[PET-OMat-S (machine-learned potential)] Zn4NiPtScLa (space group Amm2): bulk modulus B0 = 83 GPa
[AM05] A15 Nb3Sn (space group Pm-3n), Y substituting for Nb, 1 in 24: average DOS within approximately ±0.4 eV of the Fermi level = 1.137 states/eV per atom
[DFT-r2SCAN] Au4Ti (space group I4/m): computed E_gap = 0.00 eV
[DFT-PBEsol] Co3ZrB2 (space group R-3m), point defect Hf_{Zr} (site 1 of 2), 1 out of 6: substitution energy = -0.10 eV
[MS-PBEl] ZnCaBa (space group P2_1/m): average DOS within approximately ±0.4 eV of the Fermi level = 0.941 states/eV per atom
[DFT (LDA)] LaMo2Si2C (space group P4/mmm) (remark: doubtful: it includes the strain energy of another functional's geometry): formation enthalpy = -0.53 eV per atom
[r2SCAN+rVV10] FeRb3O3 (space group C2/m), point defect N_{O} (5-fold site), 1 out of 12: substitution energy = 3.95 eV
[DFT-PBEsol] Mn2Ni4Zn3 (space group C2/m), (100) surface, 11.2 Å film: magnetic moment per atom = 0.90 Bohr magnetons per atom
[DFT-HSE06] AlZn7Ca2 (space group P-4m2), neutral point defect Ca_{i}, 30-site supercell, all Δμ = 0 relative to the elemental phases (remark: doubtful: it includes the strain energy of another functional's geometry): E_f = 2.26 eV
[HSE06@PBE] Sn2SSe (space group Pmc2_1), sheet, layer count 3: computed E_gap = 1.08 eV
[optB86b-vdW] CdInPSe, (11-20) film, about 8 Å thick (on the ordered crystal's own axes): IP = 5.60 eV
[DFT-HSE06] In4PAsSb2 (space group P3m1), (11-20) surface, 6.6 Å film (remark: doubtful: it includes the strain energy of another functional's geometry): specific surface energy = 0.41 J m-2